cubic Cd3In (Pm-3m) was studied in rSCAN, where its cell volume per atom equals 22.7 Å³/atom.